Simulation summary

MACE-MPA-0 (machine-learned potential) predicts that Ni₅Pd (No. 12) (remark: without LO-TO splitting) has a highest zone-center phonon frequency of 269 cm⁻¹. r2SCAN predicts that InNiPd₂ (No. 123) has a bulk modulus of 161 GPa.